compound	system	theory	computed band gap [eV]	experimental value
ReO3-type WO3	+4.5% shear strain between [110] and [001]	HSE06 hybrid DFT	1.7	unstrained WO3 (monoclinic, P21/c): band gap = 2.8 eV